Q: What does rev-vdW-DF2 give for AlH₂Br(ads) → AlH₂(ads) + Br(ads) on Al-terminated D023-ZrAl₃(110)?
A: The dTS(Al-Br), breaking bond is 2.94 Å, the rigid-slab imaginary frequency at the first-order saddle point, given as a positive number is 49 cm⁻¹, the total net Bader charge of the adsorbed species in the TS geometry is -1.19 e and the zero-point energy correction to the forward activation energy is -0.03 eV.